{"formula": "w-GaN:La with La at 16.7% of cation sites", "case": "(0001) film at 0% biaxial strain, one quasi-random Ga40La8N48 cell", "xc": "LDA", "remark": "not checked against measurements", "unit-cell parameter a [angstrom]": 3.285, "unit-cell edge c [angstrom]": 5.282}
{"formula": "the reaction CN* → C* + N* on Mo(110) precovered with 10.7 O per nm²", "case": "1.12 nm² cell", "xc": "harmonic transition-state theory on rev-vdW-DF2", "remark": "this method missed its lab check on clean surfaces' barriers; the layer has a lower arrangement that the search missed; the barrier may be far too high, as the path may not begin at the reactant's lowest pose; the surface itself rearranges; the layer rearranges into a higher form than its reference, and a lower one may exist", "log10(k_1/s⁻¹), forward step, T = 200 °C": -1.4, "log10(k_1/s⁻¹), forward step, T = 300 °C": 1.1, "log10(k_1/s⁻¹), forward step, T = 400 °C": 2.8}
{"formula": "4.5×10²⁰ cm⁻³ Te-doped SiC (polytype 3C, F-43m, Si-site dopant fraction 0.926%)", "case": "periodic array of neutral dopants, at the undoped r2SCAN lattice, no spin-orbit coupling", "xc": "LAK on r²SCAN geometries", "remark": "not checked against measurements", "theoretical host E_g without dopants [eV]": 2.135}
{"formula": "O-site N in amorphous In-Ga mixed oxide ([In]:[Ga] = 2:1)", "case": "Fermi level at the conduction band minimum, against ½N2 and ½O2", "xc": "DD-PBE0", "remark": "a learned potential made the glass; not checked against measurements, and a related check on crystals missed", "standard deviation of the defect formation energy across sites (q = +1) [eV]": 0.55, "standard deviation of the defect formation energy across sites (q = -1) [eV]": 0.24}
{"formula": "trigonal Te", "sg": "P3121", "case": "interstitial Ti", "xc": "DD-RSH-CAM", "remark": "an unsure finite-size correction; a lower state may be missing; spin-orbit coupling matters here, and is left out; less sure for a partly filled d or f shell; this method missed its lab check", "(+2/+1) double donor level above the valence band [eV]": 0.31, "(+2/+1) double donor level below the conduction band [eV]": 0.13}
{"formula": "Ag", "sg": "Fm-3m", "case": "kink in the step along [011] on the (100) surface, unreconstructed, from the vicinal (29 -5 3) surface with kinks 11.5 Å apart and terraces 10.4 Å wide, for the Ag atom with 11 neighbours within 3.44 Å", "xc": "GGA-PBEsol", "outward displacement from the bulk position normal to the vicinal surface [angstrom]": 0.04, "average relative bond-length change Δd/d_bulk [%]": -0.3, "centroid of the occupied d-projected DOS with respect to E_F [eV]": -4.30}
{"formula": "Ga(OH)2(H2O)-OSn(OH)3 + HF reaction in water (Ga-O cleavage, cluster model of In, Ga, Zn or Sn oxide, e.g. IGZO, ITO)", "case": "3 further explicit waters, etchant at 1 mol/L, a path on which the metal first binds the new group", "xc": "r²SCAN-D4/SMD//B3LYP-D4", "remark": "this method missed its lab check; the change with temperature is unreliable; the metal has fewer neighbors than in many solids, so may react far more easily than its film; the metal may hold too few waters; ωB97M-V's barriers on metals are below measured ones; forms with a further bridge, which can be much lower, were left out", "log10 of the Eyring rate constant per bond (s⁻¹) at 80 °C and 1 M etchant": 6.0}
{"formula": "β-Si3N4", "sg": "P63/m", "case": "Mg on Si's site, charge -2, no free-carrier scattering, 1e20 defects/cm³", "xc": "HSE06 (partly with r²SCAN force constants) + T-matrix and Boltzmann transport", "remark": "the same calculation in r2SCAN missed its lab check on dopants that give free carriers; this method makes the pure crystal's conductivity far too high", "average phonon-defect scattering rate at 2 THz due to the mass difference only [ns⁻¹]": 0.0023, "average phonon-defect scattering rate at 3 THz due to the mass difference only [ns⁻¹]": 0.016, "average phonon-defect scattering rate at 4 THz due to the mass difference only [ns⁻¹]": 0.039, "average phonon-defect scattering rate at 6 THz due to the mass difference only [ns⁻¹]": 0.26, "average phonon-defect scattering rate at 8 THz due to the mass difference only [ns⁻¹]": 0.95, "average phonon-defect scattering rate at 12 THz due to the mass difference only [ns⁻¹]": 1.4}
{"formula": "oxidation of the germanium model compound GeF3–GeH3 at its Ge–Ge bond with AcOOH in water", "case": "3 further explicit waters, etchant at 1 mol/L, multistep oxidation", "xc": "ωB97M-V/SMD//B3LYP-D4", "remark": "this method missed its lab check; B3LYP-D4 and ωB97M-V disagree, so the saddle may be misplaced; ωB97M-V's barriers for Ge and SiGe are far above those from measured etch rates", "ΔG‡ at 25 °C (maximum rise in G from the reactants or any prior minimum) [kJ/mol]": 78.0, "log10 of the Eyring rate constant per bond (s⁻¹) at 25 °C and 1 M etchant": -0.9, "base-10 logarithm of the second-order rate constant per bond in L/(mol·s) from the Eyring equation at 25 °C and infinite dilution": -0.9}
{"formula": "amorphous InGaZnO4", "case": "Zn atom (bonded to 4 O; to 5 O without the defect; 2.44 Å from the defect) at an O vacancy holding one H (charge +1; as H on metal; the missing O was bonded to 3 In and 1 Zn; nearest metals In at 2.1 Å, In at 2.3 Å, In at 2.4 Å, Zn at 2.4 Å and Zn at 3.0 Å)", "xc": "LAK on r²SCAN geometries", "remark": "such values missed their lab check; a learned potential made the glass", "⁶⁷Zn NQCC (C_Q) [MHz]": 22.6}
{"formula": "GaN", "case": "Fe at the Ga position next to a vacant N site, charge +3, spin 5/2, about C3v symmetry, nucleus: Ga with 4 N at 1.93 to 1.97 Å, 3.29 Å from the atom with the most spin, mean of 6 alike", "xc": "DD-PBE0 on HSE06 geometries", "remark": "the sign means little, as η is near 1", "⁶⁹Ga nuclear quadrupole coupling eQV_zz/h [MHz]": 9.13}
{"formula": "Si cluster model Si(SiH3)2F-H undergoing Si-H oxidation by H2O2 in water", "case": "3 further explicit waters, etchant at 1 mol/L, multistep oxidation", "xc": "PBE0-D3(BJ)/SMD//B3LYP-D4", "remark": "this method missed its lab check", "reactant-complex free energy at 25 °C, referenced to the free reactants [kJ/mol]": 24.1, "ΔG of the adduct intermediate with respect to the separate reactants at 25 °C [kJ/mol]": 39.3, "G(TS2) − G(separated reactants) at 25 °C (TS2: H–O formation, Si–H and O–O cleavage) [kJ/mol]": 93.0, "G_rel of the product complex (25 °C, reference: infinitely separated reactants) [kJ/mol]": -416.7}